Simulation summary

| Crystal | Symmetry | Case | Method | Remark | Local magnetic moment of the Cr defect atom along the cell's [μB] |
|---|---|---|---|---|---|
| CuAl2 (copper dialuminide) | I4/mcm | Cr_Al center | PBEsol | - | 2.99 |
| Nb | Im-3m | Cr on Nb's site | PBEsol | it's magnetic in only some functionals | 0.00 |
| Ag (metallic silver) | Fm-3m | Cr_Ag center | PBEsol | - | 3.76 |
| Al (aluminium) | Fm-3m | Cr_Al center | RPBE | it's magnetic in only some functionals | 2.50 |
| TiSi2 (titanium disilicide) | Fddd | Cr_Si center, a < b < c | PBEsol | it's magnetic in only some functionals | 0.00 |
| Cu (copper) | Fm-3m | Cr_Cu center | PBEsol | - | 2.98 |
| RuAl | Pm-3m | Cr on Ru's site | PBEsol | - | 2.58 |
| Ir (iridium) | Fm-3m | Cr_Ir center | PBEsol | it's magnetic in only some functionals | 0.00 |